1. AgCuZnSiTeS3 (space group P1), neutral Cu vacancy: r2SCAN ΔM_tot per vacancy 0.00 μ_B
2. trigonal Bi2S5Sr2 (space group #164), neutral vacancy on the S sublattice (V_S): HSE06+D3 ΔM_tot per vacancy 0.00 μ_B